First-principles data

gaseous P(tBu)Cl2, name: (tert-butyl)dichlorophosphine by binary-encounter-Bethe (BEB) theory on G0W0 levels//ωB97X-D3(BJ) (remark: not checked against measurements) => electron energy at the peak of the ionization cross section 70 eV
2H-molybdenum(IV) sulfide in P6_3/mmc, complex of fluorine on the sulfur site and rhenium on the molybdenum site, 2H polytype, at the measured lattice, charge 0, atom: Mo with 1 F at 2.14 Å and 5 S at 2.39 to 2.41 Å, 2.1 Å from the defect by r²SCAN => Bader charge of Mo (ground state) 1.37 e, change in the Bader charge of Mo (from the perfect crystal) 0.11 e